Calculated properties

The Ce_Mo defect in 2H-MoSe₂ was studied in DD-RSH-CAM, where its nearest-neighbor Ce-Se distance (charge state 0) equals 2.71 Å, its Δr(Ce) from the lattice site, q = 0 equals 0.01 Å, its nearest-neighbor Ce-Se distance (charge state -1) equals 2.72 Å and its Δr(Ce) from the lattice site, q = -1 equals 0.02 Å.